Simulation summary

With ωB97M-V//ωB97X-D3(BJ), we obtain for the gas-phase dissociation Mo(NtBu)Br⁻ → Mo(NtBu) + Br⁻ (remark: not checked against measurements; a ground state's spin is unsure) a reaction energy for dissociation at 0 K of 2.50 eV.
With ωB97M-V//ωB97X-D3(BJ), we obtain for the gas-phase dissociation TiCl4(PH3)⁻ → TiCl4⁻ + PH3 (remark: not checked against measurements; far from the other functionals) a reaction energy for dissociation at 0 K of 0.07 eV.
Calculations on the gas-phase dissociation MoOCl(OH)⁺ → MoO(OH) + Cl⁺ with ωB97M-V//ωB97X-D3(BJ) (remark: not checked against measurements) yield a reaction energy for dissociation at 0 K of 8.61 eV.
Calculations on the unimolecular decomposition CF2BrI⁻ → Br⁻ + CF2I in vacuum with ωB97M-V//ωB97X-D3(BJ) (remark: not checked against measurements) yield a reaction energy for dissociation at 0 K of 0.93 eV.